Computed values

gaseous TiCl4(OH2), name: aquatetrachlorotitanium / ωB97X-D3(BJ) / Hirshfeld charge of the titanium atom: 0.39 e / lowest net atomic charge on Cl from Hirshfeld population analysis: -0.16 e / most positive chlorine Hirshfeld atomic charge: -0.13 e / Hirshfeld charge on the aqua ligand: 0.19 e
amorphous In-Ga-Zn oxide (In:Ga:Zn = 10:1:1), O atom (of those within 4 Å) whose 1s level changes most at an O vacancy holding one H (charge -1; with two electrons trapped on metals) / r2SCAN ΔSCF (remark: not checked against measurements; a learned potential made the glass; without the cell's charged background, about 0.2 eV higher per unit of positive charge; most sites may ionize in a larger cell; some sites include a lasting rearrangement of the glass; most sites are probably less stable than at charge +1) / O 1s ⟨ΔE$_b$⟩ over 9 sites (zero at the mean O binding energy of the film without defects): -0.20 eV / O 1s core-level shift (CLS) from the mean O 1s BE of the defect-free film, minimum across 9 sites: -0.74 eV / E$_b$(O 1s, highest of 9 sites) − E$_b$(O 1s, defect-free film mean): 0.32 eV